{"compound": "hexagonal Mg-Ga compound Mg3Ga(11-20) slab", "space_group": "P-6m2", "system": "4.8 Å film", "method": "DFT (r2SCAN)", "density of states within about 0.2 eV of the Fermi level [states/eV per atom]": 0.379}
{"compound": "tetragonal Ca-La-Zn compound CaLaZn(100) slab", "space_group": "I4mm", "system": "3.6 Å film", "method": "DFT-PBEsol", "remark": "doubtful", "density of states within about 0.2 eV of the Fermi level [states/eV per atom]": 1.367}
{"compound": "Mo-Cr compound MoCr8", "system": "slab cut parallel to the (101) plane, about 8 Å thick ({310} on the underlying cubic axes), with V for the outermost Cr", "method": "HISS", "density of states within about 0.2 eV of the Fermi level [states/eV per atom]": 0.499}
{"compound": "orthorhombic Ta2Ni2GeSi(010) slab", "space_group": "Pmc21", "system": "14.1 Å film", "method": "DFT (r2SCAN)", "density of states within about 0.2 eV of the Fermi level [states/eV per atom]": 0.714}
{"compound": "YScIr", "space_group": "P-62m", "method": "r2SCAN+SOC", "density of states within about 0.2 eV of the Fermi level [states/eV per atom]": 1.105}
{"compound": "Zr4N", "space_group": "Cmce", "method": "hybrid DFT (HSE06)", "density of states within about 0.2 eV of the Fermi level [states/eV per atom]": 0.395}
{"compound": "tetragonal Nb-W-Mo compound Nb3W2Mo(110) slab", "space_group": "P4mm", "system": "9.0 Å film", "method": "BEEF-vdW", "density of states within about 0.2 eV of the Fermi level [states/eV per atom]": 0.887}
{"compound": "monoclinic calcium platinum arsenide Ca2PtAs2(110) slab", "space_group": "C2/m", "system": "7.9 Å film", "method": "r2SCAN+SOC", "density of states within about 0.2 eV of the Fermi level [states/eV per atom]": 0.465}
{"compound": "tetragonal Ir-Rh compound Ir4Rh3(001) slab", "space_group": "I4/mmm", "system": "13.3 Å film", "method": "DFT-PBEsol", "density of states within about 0.2 eV of the Fermi level [states/eV per atom]": 1.058}
{"compound": "Hf2ZrNi", "space_group": "Pnma", "system": "(001) surface, 8.6 Å film", "method": "DFT (r2SCAN)", "density of states within about 0.2 eV of the Fermi level [states/eV per atom]": 0.959}
{"compound": "IrAg2CuAl4", "space_group": "P3m1", "system": "(11-20) surface, 8.4 Å film", "method": "DFT (r2SCAN)", "remark": "doubtful: the cells may differ in a second way, such as a distortion that only some of them made, so their differences needn't come from the stated change", "density of states within about 0.2 eV of the Fermi level [states/eV per atom]": 0.317}
{"compound": "monoclinic niobium vanadium carbide Nb4VC5", "space_group": "C2/m", "method": "r2SCAN+SOC", "density of states within about 0.2 eV of the Fermi level [states/eV per atom]": 0.374}